Relaxed structures from a DFT study of these cases, among others:
- the reaction 1/2 F2(g) → F(surface) on initially bare Si0.5Ge0.5(100), with buckled dimers (p(2×2)), after adsorbing 1.6 F per nm²
- the reaction F(g) → F(surface) on initially bare Si0.5Ge0.5(100), with buckled dimers (p(2×2)), after adsorbing 1.6 F per nm²
- the reaction HF(g) → F(surface) + 1/2 H2(g) on initially bare Si0.5Ge0.5(100), with buckled dimers (p(2×2)), after adsorbing 1.6 F per nm²
- the removal of one surface atom as SiF(g) on initially bare Si0.5Ge0.5(100), with buckled dimers (p(2×2)), after adsorbing 1.6 F per nm²
- the removal of one surface atom as Si(g) on bare Si0.5Ge0.5(100), with buckled dimers (p(2×2))
- the removal of one surface atom as Ge(g) on bare Si0.5Ge0.5(100), with buckled dimers (p(2×2))
- the reaction 1/2 F2(g) → F(surface) on initially bare Si0.5Ge0.5(100), with buckled dimers (p(2×2)), after adsorbing 3.3 F per nm²
- the reaction F(g) → F(surface) on initially bare Si0.5Ge0.5(100), with buckled dimers (p(2×2)), after adsorbing 3.3 F per nm²

They can include metastable forms and reference structures, such as a clean host or a free molecule. Learned potentials proposed many of the starting structures, and made any amorphous part.

The surface at one coverage (F2Ge28H16Si28), relaxed in r2SCAN+rVV10 with the first 32 atoms held:
74
Lattice="11.0667 0 0 0 11.0667 0 0 0 29" pbc="T T F"
H 3.598 0.842 2.015
H 9.121 0.841 2.005
H 4.704 1.916 2.021
H 10.257 1.954 2.036
H 0.807 3.582 2.037
H 6.372 3.599 2.016
H 1.93 4.685 2.029
H 7.483 4.721 2.046
H 9.133 6.326 2.044
H 3.584 6.371 2
H 4.724 7.489 2.036
H 10.237 7.505 2.044
H 0.831 9.102 2.049
H 6.342 9.119 2.042
H 1.928 10.234 2.016
H 7.467 10.225 2.018
Ge 2.767 0 2.959
Ge 8.3 0 2.959
Si 0 2.767 2.959
Ge 5.533 2.767 2.959
Ge 2.767 5.533 2.959
Si 8.3 5.533 2.959
Si 0 8.3 2.959
Si 5.533 8.3 2.959
Si 1.383 1.383 4.343
Ge 6.917 1.383 4.343
Si 4.15 4.15 4.343
Ge 9.683 4.15 4.343
Si 1.383 6.917 4.343
Si 6.917 6.917 4.343
Ge 4.15 9.683 4.343
Ge 9.683 9.683 4.343
Si 2.726 2.82 5.677
Si 0.04 5.52 5.705
Ge 5.527 5.538 5.722
Ge 2.766 8.263 5.746
Si 8.247 8.302 5.685
Si 5.549 11.054 5.712
Ge 0.012 0.034 5.764
Ge 8.341 2.73 5.787
Ge 4.118 1.388 6.994
Si 6.958 4.181 7.042
Ge 9.663 6.92 7
Si 1.367 4.146 7.127
Si 1.415 9.69 7.062
Si 9.724 1.385 7.226
Ge 4.159 6.904 7.248
Ge 6.882 9.658 7.154
Ge 5.513 2.861 8.379
Si 8.235 5.58 8.383
Ge 0.013 8.322 8.4
Si 2.77 11.061 8.388
Si 0.061 2.746 8.552
Ge 2.684 5.505 8.647
Ge 8.382 10.986 8.6
Si 5.537 8.31 8.65
Ge 9.738 4.28 9.828
Si 1.491 1.346 9.865
Ge 6.846 1.31 9.924
Si 7.033 6.94 9.898
Si 3.998 9.657 9.888
Ge 4.089 4.023 10.005
Ge 1.3 7.028 10.005
Si 9.65 9.484 9.993
Si 4.676 0.665 10.639
Si 0.642 10.361 10.601
Ge 7.652 3.432 10.686
Si 5.936 5.171 11.012
Si 10.425 6.188 11.159
Ge 3.089 2.273 11.532
Ge 8.627 7.879 11.54
Ge 2.313 8.805 11.469
F 5.758 5.43 12.587
F 10.852 5.596 12.597

The surface at one coverage (F4Ge28H16Si28), relaxed in r2SCAN+rVV10 with the first 32 atoms held:
76
Lattice="11.0667 0 0 0 11.0667 0 0 0 29" pbc="T T F"
H 3.598 0.842 2.015
H 9.121 0.841 2.005
H 4.704 1.916 2.021
H 10.257 1.954 2.036
H 0.807 3.582 2.037
H 6.372 3.599 2.016
H 1.93 4.685 2.029
H 7.483 4.721 2.046
H 9.133 6.326 2.044
H 3.584 6.371 2
H 4.724 7.489 2.036
H 10.237 7.505 2.044
H 0.831 9.102 2.049
H 6.342 9.119 2.042
H 1.928 10.234 2.016
H 7.467 10.225 2.018
Ge 2.767 0 2.959
Ge 8.3 0 2.959
Si 0 2.767 2.959
Ge 5.533 2.767 2.959
Ge 2.767 5.533 2.959
Si 8.3 5.533 2.959
Si 0 8.3 2.959
Si 5.533 8.3 2.959
Si 1.383 1.383 4.343
Ge 6.917 1.383 4.343
Si 4.15 4.15 4.343
Ge 9.683 4.15 4.343
Si 1.383 6.917 4.343
Si 6.917 6.917 4.343
Ge 4.15 9.683 4.343
Ge 9.683 9.683 4.343
Si 2.736 2.803 5.68
Si 0.055 5.511 5.7
Ge 5.522 5.539 5.718
Ge 2.751 8.277 5.744
Si 8.273 8.297 5.695
Si 5.553 11.047 5.712
Ge 11.05 0.054 5.757
Ge 8.329 2.74 5.79
Ge 4.149 1.388 7.015
Ge 9.698 6.899 7.019
Si 1.406 9.73 7.041
Si 1.354 4.113 7.11
Si 6.943 4.189 7.051
Ge 6.893 9.653 7.141
Si 9.696 1.394 7.237
Ge 4.145 6.913 7.228
Si 2.72 0.039 8.374
Ge 5.532 2.866 8.421
Si 8.232 5.591 8.379
Ge 11.052 8.418 8.415
Si 0.041 2.75 8.56
Ge 2.722 5.44 8.592
Si 5.543 8.294 8.618
Ge 8.328 11.012 8.615
Ge 9.65 4.236 9.827
Si 4.092 9.771 9.794
Ge 6.725 1.254 9.946
Si 1.485 1.376 9.874
Ge 1.192 6.808 9.939
Si 7.024 6.939 9.892
Ge 4.068 3.986 10.033
Si 9.624 9.522 9.986
Ge 7.582 3.355 10.703
Ge 2.069 8.904 10.667
Si 5.919 5.163 11.001
Si 0.362 10.669 10.964
Si 4.739 0.55 11.146
Si 10.273 6.168 11.163
Ge 8.569 7.932 11.545
Ge 3.02 2.301 11.586
F 0.183 10.968 12.532
F 5.744 5.458 12.569
F 10.787 5.619 12.586
F 5.268 11.054 12.56

The surface at one coverage (F6Ge28H16Si28), relaxed in r2SCAN+rVV10 with the first 32 atoms held:
78
Lattice="11.0667 0 0 0 11.0667 0 0 0 29" pbc="T T F"
H 3.598 0.842 2.015
H 9.121 0.841 2.005
H 4.704 1.916 2.021
H 10.257 1.954 2.036
H 0.807 3.582 2.037
H 6.372 3.599 2.016
H 1.93 4.685 2.029
H 7.483 4.721 2.046
H 9.133 6.326 2.044
H 3.584 6.371 2
H 4.724 7.489 2.036
H 10.237 7.505 2.044
H 0.831 9.102 2.049
H 6.342 9.119 2.042
H 1.928 10.234 2.016
H 7.467 10.225 2.018
Ge 2.767 0 2.959
Ge 8.3 0 2.959
Si 0 2.767 2.959
Ge 5.533 2.767 2.959
Ge 2.767 5.533 2.959
Si 8.3 5.533 2.959
Si 0 8.3 2.959
Si 5.533 8.3 2.959
Si 1.383 1.383 4.343
Ge 6.917 1.383 4.343
Si 4.15 4.15 4.343
Ge 9.683 4.15 4.343
Si 1.383 6.917 4.343
Si 6.917 6.917 4.343
Ge 4.15 9.683 4.343
Ge 9.683 9.683 4.343
Ge 0.008 0.03 5.742
Si 5.541 0 5.713
Si 2.722 2.802 5.686
Si 0.036 5.517 5.708
Ge 5.535 5.542 5.713
Ge 2.754 8.274 5.743
Si 8.274 8.293 5.706
Ge 8.346 2.726 5.788
Ge 4.149 1.413 7.031
Si 6.958 4.185 7.034
Si 1.316 4.107 7.115
Ge 9.659 6.871 7.058
Si 1.414 9.716 7.058
Ge 6.898 9.687 7.131
Si 9.738 1.362 7.203
Ge 4.154 6.918 7.216
Si 2.743 0.029 8.385
Ge 5.569 2.878 8.404
Ge 11.056 8.375 8.419
Ge 2.732 5.416 8.549
Si 8.226 5.524 8.469
Si 0.004 2.731 8.581
Si 5.551 8.331 8.591
Ge 8.36 11.039 8.614
Si 4.182 9.845 9.8
Si 1.501 1.373 9.868
Ge 6.971 1.571 9.872
Ge 9.252 3.755 9.921
Ge 1.228 6.768 9.931
Si 6.968 6.947 9.886
Ge 4.107 4.013 9.989
Si 9.658 9.534 9.986
Ge 10.01 5.994 10.716
Ge 2.147 8.893 10.705
Si 0.411 10.653 10.978
Si 4.966 0.678 11.098
Si 5.492 5.596 11.127
Ge 3.108 2.299 11.521
Ge 8.586 7.888 11.499
F 4.533 6.59 11.945
F 6.345 4.805 12.225
F 0.225 10.945 12.545
F 6.489 9.638 13.123
Si 5.305 10.69 13.132
F 3.993 9.871 13.49
F 5.58 0.602 14.337

The surface at one coverage (F8Ge28H16Si28), relaxed in r2SCAN+rVV10 with the first 32 atoms held:
80
Lattice="11.0667 0 0 0 11.0667 0 0 0 29" pbc="T T F"
H 3.598 0.842 2.015
H 9.121 0.841 2.005
H 4.704 1.916 2.021
H 10.257 1.954 2.036
H 0.807 3.582 2.037
H 6.372 3.599 2.016
H 1.93 4.685 2.029
H 7.483 4.721 2.046
H 9.133 6.326 2.044
H 3.584 6.371 2
H 4.724 7.489 2.036
H 10.237 7.505 2.044
H 0.831 9.102 2.049
H 6.342 9.119 2.042
H 1.928 10.234 2.016
H 7.467 10.225 2.018
Ge 2.767 0 2.959
Ge 8.3 0 2.959
Si 0 2.767 2.959
Ge 5.533 2.767 2.959
Ge 2.767 5.533 2.959
Si 8.3 5.533 2.959
Si 0 8.3 2.959
Si 5.533 8.3 2.959
Si 1.383 1.383 4.343
Ge 6.917 1.383 4.343
Si 4.15 4.15 4.343
Ge 9.683 4.15 4.343
Si 1.383 6.917 4.343
Si 6.917 6.917 4.343
Ge 4.15 9.683 4.343
Ge 9.683 9.683 4.343
Si 2.734 2.807 5.683
Si 0.057 5.508 5.703
Ge 5.543 5.531 5.727
Ge 2.737 8.289 5.743
Si 8.252 8.305 5.684
Si 5.549 11.044 5.717
Ge 0.003 0.03 5.758
Ge 8.331 2.753 5.787
Ge 4.129 1.377 7.001
Ge 9.676 6.917 6.974
Si 1.372 4.132 7.139
Si 6.942 4.176 7.096
Si 1.39 9.703 7.094
Si 9.725 1.405 7.194
Ge 4.14 6.902 7.204
Ge 6.899 9.655 7.17
Si 2.754 0.015 8.383
Ge 5.497 2.835 8.414
Si 8.324 5.587 8.401
Ge 11.014 8.322 8.404
Ge 8.326 0.035 8.585
Si 0.071 2.713 8.555
Ge 2.746 5.482 8.633
Si 5.492 8.316 8.643
Si 6.644 6.546 9.71
Ge 9.682 4.172 9.838
Si 1.553 1.374 9.878
Ge 1.309 6.999 9.926
Si 9.76 9.701 9.88
Si 4.065 9.802 9.855
Ge 6.761 1.343 9.966
Ge 4.114 4.004 10.044
Ge 7.542 3.47 10.771
F 8.806 8.76 10.789
Si 0.515 10.664 11.05
Ge 2.242 8.915 11.128
Si 4.821 0.553 11.163
Si 10.945 5.634 11.237
Ge 5.891 5.204 11.508
Ge 3.086 2.302 11.616
F 0.749 4.727 12.212
F 9.962 6.477 12.158
F 0.118 0.003 12.554
F 5.344 11.047 12.578
Si 2.833 8.324 13.324
F 4.24 7.605 13.352
F 1.776 7.309 13.911
F 2.906 9.562 14.29

The surface at one coverage (F8Ge28H16Si28), relaxed in r2SCAN+rVV10 with the first 32 atoms held:
80
Lattice="11.0667 0 0 0 11.0667 0 0 0 29" pbc="T T F"
H 3.598 0.842 2.015
H 9.121 0.841 2.005
H 4.704 1.916 2.021
H 10.257 1.954 2.036
H 0.807 3.582 2.037
H 6.372 3.599 2.016
H 1.93 4.685 2.029
H 7.483 4.721 2.046
H 9.133 6.326 2.044
H 3.584 6.371 2
H 4.724 7.489 2.036
H 10.237 7.505 2.044
H 0.831 9.102 2.049
H 6.342 9.119 2.042
H 1.928 10.234 2.016
H 7.467 10.225 2.018
Ge 2.767 0 2.959
Ge 8.3 0 2.959
Si 0 2.767 2.959
Ge 5.533 2.767 2.959
Ge 2.767 5.533 2.959
Si 8.3 5.533 2.959
Si 0 8.3 2.959
Si 5.533 8.3 2.959
Si 1.383 1.383 4.343
Ge 6.917 1.383 4.343
Si 4.15 4.15 4.343
Ge 9.683 4.15 4.343
Si 1.383 6.917 4.343
Si 6.917 6.917 4.343
Ge 4.15 9.683 4.343
Ge 9.683 9.683 4.343
Si 2.75 2.78 5.668
Si 0.068 5.497 5.699
Ge 5.54 5.533 5.74
Ge 2.735 8.283 5.74
Si 8.251 8.302 5.683
Si 5.549 11.044 5.712
Ge 11.058 0.053 5.778
Ge 8.322 2.772 5.791
Ge 4.13 1.361 7.015
Ge 9.657 6.881 6.957
Si 1.404 4.096 7.102
Si 6.959 4.194 7.119
Si 1.371 9.68 7.082
Si 9.71 1.455 7.223
Ge 4.132 6.927 7.21
Ge 6.889 9.666 7.161
Ge 5.544 2.792 8.402
Ge 11.013 8.267 8.388
Si 2.756 11.021 8.381
Si 8.323 5.59 8.458
Ge 8.313 0.051 8.574
Si 0.058 2.806 8.58
Ge 2.732 5.448 8.607
Si 5.503 8.3 8.624
Si 1.455 1.293 9.813
Ge 10.05 4.58 9.938
Ge 1.104 6.756 9.906
Si 6.901 6.848 9.874
Si 4.016 9.681 9.875
Ge 9.716 9.66 9.916
Ge 6.889 1.467 9.982
Ge 4.288 4.141 9.992
Ge 7.82 3.71 10.748
Si 4.953 0.463 11.122
Ge 3.25 2.213 11.11
Si 2.126 8.72 11.084
Si 0.53 10.567 11.061
Si 8.264 8.251 11.156
Ge 5.986 5.232 11.489
F 7.323 9.2 12.033
F 9.125 7.385 12.185
F 5.286 0.092 12.641
F 2.555 8.426 12.599
F 0.208 11.004 12.573
F 1.059 3.441 13.142
Si 2.477 2.749 13.265
F 3.436 3.777 13.979
F 2.321 1.503 14.212

The surface at one coverage (F10Ge28H16Si28), relaxed in r2SCAN+rVV10 with the first 32 atoms held:
82
Lattice="11.0667 0 0 0 11.0667 0 0 0 29" pbc="T T F"
H 3.598 0.842 2.015
H 9.121 0.841 2.005
H 4.704 1.916 2.021
H 10.257 1.954 2.036
H 0.807 3.582 2.037
H 6.372 3.599 2.016
H 1.93 4.685 2.029
H 7.483 4.721 2.046
H 9.133 6.326 2.044
H 3.584 6.371 2
H 4.724 7.489 2.036
H 10.237 7.505 2.044
H 0.831 9.102 2.049
H 6.342 9.119 2.042
H 1.928 10.234 2.016
H 7.467 10.225 2.018
Ge 2.767 0 2.959
Ge 8.3 0 2.959
Si 0 2.767 2.959
Ge 5.533 2.767 2.959
Ge 2.767 5.533 2.959
Si 8.3 5.533 2.959
Si 0 8.3 2.959
Si 5.533 8.3 2.959
Si 1.383 1.383 4.343
Ge 6.917 1.383 4.343
Si 4.15 4.15 4.343
Ge 9.683 4.15 4.343
Si 1.383 6.917 4.343
Si 6.917 6.917 4.343
Ge 4.15 9.683 4.343
Ge 9.683 9.683 4.343
Si 2.761 2.758 5.655
Si 0.056 5.526 5.692
Ge 5.546 5.529 5.736
Ge 2.735 8.283 5.742
Si 8.256 8.303 5.682
Si 5.536 11.049 5.721
Ge 11.059 0.046 5.782
Ge 8.325 2.767 5.789
Si 1.417 4.108 7.024
Ge 9.67 6.921 6.993
Ge 4.099 1.335 7.055
Si 6.961 4.188 7.117
Si 1.361 9.664 7.098
Ge 6.892 9.667 7.145
Si 9.709 1.446 7.221
Ge 4.143 6.925 7.197
Ge 5.547 2.776 8.392
Si 8.323 5.603 8.448
Si 2.704 10.986 8.442
Si 0.082 2.851 8.497
Ge 2.743 5.413 8.543
Ge 11.04 8.282 8.471
Ge 8.316 0.023 8.571
Si 5.509 8.306 8.608
Si 1.453 1.399 9.783
Ge 10.061 4.566 9.885
Ge 1.069 6.604 9.862
Si 6.907 6.861 9.866
Si 4.006 9.64 9.895
Ge 6.884 1.448 9.961
Ge 4.309 4.149 9.97
Ge 9.732 9.681 9.985
Ge 7.834 3.692 10.71
Si 10.936 0.326 11.147
Si 4.948 0.452 11.121
Ge 3.271 2.238 11.1
Si 2.608 8.028 11.142
Si 8.246 8.263 11.178
F 9.8 1.4 11.506
Ge 6.016 5.223 11.463
F 3.665 7.092 11.886
F 7.287 9.193 12.055
F 9.089 7.376 12.202
F 1.849 8.823 12.285
F 5.28 0.105 12.645
F 0.479 11.014 12.561
F 0.874 3.032 13.104
Si 2.431 2.779 13.23
F 3.069 4.118 13.765
F 2.654 1.673 14.323

The surface at one coverage (F12Ge28H16Si28), relaxed in r2SCAN+rVV10 with the first 32 atoms held:
84
Lattice="11.0667 0 0 0 11.0667 0 0 0 29" pbc="T T F"
H 3.598 0.842 2.015
H 9.121 0.841 2.005
H 4.704 1.916 2.021
H 10.257 1.954 2.036
H 0.807 3.582 2.037
H 6.372 3.599 2.016
H 1.93 4.685 2.029
H 7.483 4.721 2.046
H 9.133 6.326 2.044
H 3.584 6.371 2
H 4.724 7.489 2.036
H 10.237 7.505 2.044
H 0.831 9.102 2.049
H 6.342 9.119 2.042
H 1.928 10.234 2.016
H 7.467 10.225 2.018
Ge 2.767 0 2.959
Ge 8.3 0 2.959
Si 0 2.767 2.959
Ge 5.533 2.767 2.959
Ge 2.767 5.533 2.959
Si 8.3 5.533 2.959
Si 0 8.3 2.959
Si 5.533 8.3 2.959
Si 1.383 1.383 4.343
Ge 6.917 1.383 4.343
Si 4.15 4.15 4.343
Ge 9.683 4.15 4.343
Si 1.383 6.917 4.343
Si 6.917 6.917 4.343
Ge 4.15 9.683 4.343
Ge 9.683 9.683 4.343
Si 2.748 2.783 5.655
Si 0.056 5.517 5.698
Ge 5.512 5.557 5.736
Si 8.273 8.29 5.684
Si 5.537 11.054 5.699
Ge 0.018 0.007 5.792
Ge 8.332 2.762 5.781
Ge 2.732 8.29 5.75
Ge 4.099 1.345 7.014
Ge 9.708 6.928 7.021
Si 1.424 4.133 7.058
Si 6.941 4.199 7.062
Ge 6.911 9.689 7.106
Si 9.735 1.427 7.187
Ge 4.093 6.923 7.239
Si 1.353 9.611 7.163
Ge 5.532 2.798 8.334
Si 8.288 5.581 8.406
Si 2.725 11.02 8.419
Ge 8.345 0.026 8.537
Si 0.087 2.808 8.476
Ge 2.581 5.549 8.647
Ge 0.063 8.148 8.601
Si 5.521 8.361 8.552
Si 1.483 1.401 9.797
Ge 10.118 4.592 9.786
Si 6.969 6.975 9.785
Si 4.191 9.842 9.845
Ge 6.956 1.535 9.885
Ge 4.194 4.129 9.853
Ge 9.761 9.679 9.928
Ge 0.917 6.489 10.324
Ge 8.028 3.643 10.651
F 3.294 8.933 10.84
Si 11.058 0.188 11.146
Si 5.086 0.604 11.121
Ge 3.296 2.269 11.137
Ge 6.06 5.181 11.055
Si 8.298 8.307 11.177
F 9.993 1.197 11.787
F 7.307 9.185 12.068
F 9.11 7.374 12.181
F 0.778 10.592 12.359
F 5.426 0.207 12.629
F 0.89 2.686 13.249
Si 2.451 2.932 13.232
F 2.659 4.485 13.431
Si 5.858 5.39 13.389
F 4.821 6.482 13.831
F 5.41 3.991 13.971
F 7.244 5.746 14.043
F 3.065 2.181 14.466

The surface at one coverage (F12Ge28H16Si28), relaxed in r2SCAN+rVV10 with the first 32 atoms held:
84
Lattice="11.0667 0 0 0 11.0667 0 0 0 29" pbc="T T F"
H 3.598 0.842 2.015
H 9.121 0.841 2.005
H 4.704 1.916 2.021
H 10.257 1.954 2.036
H 0.807 3.582 2.037
H 6.372 3.599 2.016
H 1.93 4.685 2.029
H 7.483 4.721 2.046
H 9.133 6.326 2.044
H 3.584 6.371 2
H 4.724 7.489 2.036
H 10.237 7.505 2.044
H 0.831 9.102 2.049
H 6.342 9.119 2.042
H 1.928 10.234 2.016
H 7.467 10.225 2.018
Ge 2.767 0 2.959
Ge 8.3 0 2.959
Si 0 2.767 2.959
Ge 5.533 2.767 2.959
Ge 2.767 5.533 2.959
Si 8.3 5.533 2.959
Si 0 8.3 2.959
Si 5.533 8.3 2.959
Si 1.383 1.383 4.343
Ge 6.917 1.383 4.343
Si 4.15 4.15 4.343
Ge 9.683 4.15 4.343
Si 1.383 6.917 4.343
Si 6.917 6.917 4.343
Ge 4.15 9.683 4.343
Ge 9.683 9.683 4.343
Si 2.76 2.769 5.646
Si 0.058 5.526 5.696
Ge 5.515 5.55 5.741
Si 8.256 8.313 5.677
Si 5.538 11.054 5.714
Ge 0.014 0.008 5.789
Ge 8.326 2.761 5.783
Ge 2.736 8.281 5.75
Ge 4.117 1.366 7.033
Si 1.423 4.109 7.031
Ge 9.675 6.937 6.987
Si 6.937 4.191 7.076
Ge 6.899 9.682 7.141
Si 9.723 1.414 7.187
Ge 4.106 6.931 7.246
Si 1.38 9.631 7.151
Ge 5.525 2.827 8.388
Si 8.277 5.607 8.382
Si 2.743 11.028 8.419
Si 0.092 2.792 8.454
Ge 11.021 8.258 8.54
Ge 8.328 0.043 8.567
Ge 2.698 5.412 8.612
Si 5.54 8.32 8.605
Ge 10.018 4.505 9.735
Si 1.494 1.408 9.792
Si 4.187 9.828 9.848
Ge 6.969 1.572 9.929
Ge 0.772 6.339 9.852
Si 6.922 6.858 9.856
Ge 4.324 4.192 10.007
Ge 9.722 9.706 10.006
Ge 7.861 3.779 10.761
F 3.229 8.947 10.818
Si 5.085 0.596 11.108
Ge 3.303 2.277 11.134
Si 11.041 0.261 11.162
Si 8.301 8.209 11.177
Ge 5.996 5.31 11.542
F 9.953 1.306 11.698
Si 1.34 6.663 12.122
F 9.225 7.252 12.071
F 7.383 9.036 12.185
F 2.898 6.477 12.304
F 0.733 10.784 12.444
F 5.426 0.184 12.615
F 0.94 8.072 12.686
F 0.646 5.559 13.007
F 0.951 2.637 13.338
Si 2.529 2.588 13.341
F 3.055 3.936 13.962
F 2.971 1.422 14.299

The surface at one coverage (F16Ge28H16Si28), relaxed in r2SCAN+rVV10 with the first 32 atoms held:
88
Lattice="11.0667 0 0 0 11.0667 0 0 0 29" pbc="T T F"
H 3.598 0.842 2.015
H 9.121 0.841 2.005
H 4.704 1.916 2.021
H 10.257 1.954 2.036
H 0.807 3.582 2.037
H 6.372 3.599 2.016
H 1.93 4.685 2.029
H 7.483 4.721 2.046
H 9.133 6.326 2.044
H 3.584 6.371 2
H 4.724 7.489 2.036
H 10.237 7.505 2.044
H 0.831 9.102 2.049
H 6.342 9.119 2.042
H 1.928 10.234 2.016
H 7.467 10.225 2.018
Ge 2.767 0 2.959
Ge 8.3 0 2.959
Si 0 2.767 2.959
Ge 5.533 2.767 2.959
Ge 2.767 5.533 2.959
Si 8.3 5.533 2.959
Si 0 8.3 2.959
Si 5.533 8.3 2.959
Si 1.383 1.383 4.343
Ge 6.917 1.383 4.343
Si 4.15 4.15 4.343
Ge 9.683 4.15 4.343
Si 1.383 6.917 4.343
Si 6.917 6.917 4.343
Ge 4.15 9.683 4.343
Ge 9.683 9.683 4.343
Si 5.496 0.055 5.687
Si 2.759 2.777 5.674
Si 0.048 5.517 5.673
Ge 5.554 5.508 5.719
Si 8.304 8.279 5.678
Ge 0.016 0.018 5.767
Ge 8.324 2.73 5.812
Ge 2.694 8.312 5.78
Si 1.371 4.108 7.024
Ge 9.719 6.872 7.037
Ge 6.903 9.733 6.961
Ge 4.117 1.418 7.124
Si 6.951 4.173 7.135
Ge 4.163 6.911 7.146
Si 9.71 1.33 7.207
Si 1.32 9.7 7.209
Si 0.018 2.791 8.429
Si 8.278 5.593 8.448
Si 5.591 8.384 8.371
Ge 2.683 5.454 8.508
Si 2.761 11.039 8.504
Ge 5.577 2.822 8.571
Ge 10.995 8.266 8.601
Ge 8.292 10.956 8.551
Si 7.116 7.227 9.702
Si 1.394 1.417 9.757
Ge 9.735 4.228 9.797
Ge 4.628 4.749 9.752
Si 4.205 9.678 9.762
Ge 8.971 8.961 9.878
Ge 6.971 1.369 9.969
Ge 1.49 6.964 9.987
F 0.409 0.562 10.687
F 2.3 2.31 10.72
Ge 3.441 7.899 11.143
Si 0.022 5.582 11.214
Si 5.534 10.988 11.162
Ge 8.352 2.881 11.281
Ge 5.468 6.323 11.451
F 7.112 4.071 11.746
F 6.443 9.972 12.003
F 10.082 6.49 12.058
Si 9.488 9.485 12.113
F 4.66 0.722 12.215
F 0.788 4.643 12.241
F 11.026 9.264 12.392
F 9.173 11.018 12.385
F 8.68 8.663 13.176
F 10.818 1.965 13.304
Si 2.891 8.727 13.286
F 2.367 10.212 13.275
Si 9.372 2.567 13.412
F 9.496 4.029 13.984
F 1.833 7.814 14.012
F 4.205 8.719 14.16
F 8.517 1.729 14.424

The surface at one coverage (F16Ge28H16Si28), relaxed in r2SCAN+rVV10 with the first 32 atoms held:
88
Lattice="11.0667 0 0 0 11.0667 0 0 0 29" pbc="T T F"
H 3.598 0.842 2.015
H 9.121 0.841 2.005
H 4.704 1.916 2.021
H 10.257 1.954 2.036
H 0.807 3.582 2.037
H 6.372 3.599 2.016
H 1.93 4.685 2.029
H 7.483 4.721 2.046
H 9.133 6.326 2.044
H 3.584 6.371 2
H 4.724 7.489 2.036
H 10.237 7.505 2.044
H 0.831 9.102 2.049
H 6.342 9.119 2.042
H 1.928 10.234 2.016
H 7.467 10.225 2.018
Ge 2.767 0 2.959
Ge 8.3 0 2.959
Si 0 2.767 2.959
Ge 5.533 2.767 2.959
Ge 2.767 5.533 2.959
Si 8.3 5.533 2.959
Si 0 8.3 2.959
Si 5.533 8.3 2.959
Si 1.383 1.383 4.343
Ge 6.917 1.383 4.343
Si 4.15 4.15 4.343
Ge 9.683 4.15 4.343
Si 1.383 6.917 4.343
Si 6.917 6.917 4.343
Ge 4.15 9.683 4.343
Ge 9.683 9.683 4.343
Si 5.552 0.005 5.748
Si 2.787 2.748 5.692
Ge 5.531 5.534 5.698
Si 0.003 5.568 5.721
Ge 2.741 8.286 5.728
Si 8.292 8.301 5.724
Ge 0.049 11.037 5.726
Ge 8.247 2.798 5.758
Si 9.674 1.363 6.962
Si 1.356 4.106 6.97
Si 6.854 4.206 7.137
Ge 4.162 6.925 7.142
Si 1.415 9.641 7.14
Ge 4.174 1.359 7.176
Ge 9.657 6.954 7.178
Ge 6.976 9.73 7.157
Si 11.019 2.705 8.223
Ge 2.696 5.433 8.394
Si 8.214 5.534 8.506
Si 5.575 8.335 8.494
Si 2.746 10.996 8.511
Ge 8.464 0.115 8.582
Ge 5.577 2.815 8.64
Ge 0.023 8.374 8.661
Ge 9.445 3.818 9.648
Ge 1.026 1.133 9.69
Si 4.083 9.552 9.843
Ge 7.588 2.014 9.881
Ge 1.299 6.684 9.937
Si 6.767 6.839 9.872
Si 10.33 10.361 9.864
Ge 3.919 4.06 9.999
F 4.913 10.529 10.831
F 7.714 7.67 10.883
Ge 0.179 4.747 11.124
Si 4.914 5.948 11.136
Ge 3.194 7.703 11.145
Ge 1.952 2.962 11.155
F 9.936 10.079 11.385
Si 7.116 1.579 12.156
F 7.088 0.058 12.541
F 5.717 2.219 12.52
F 5.374 5.638 12.638
F 8.21 2.276 13.052
F 8.795 5.288 13.162
Si 10.349 5.555 13.159
F 10.55 7.118 13.214
F 3.228 0.849 13.273
Si 2.445 2.215 13.342
Si 2.659 8.38 13.335
F 1.502 9.449 13.306
F 1.106 1.958 14.127
F 3.89 9.008 14.081
F 3.305 3.251 14.152
F 2.171 7.136 14.172
F 10.97 4.917 14.451
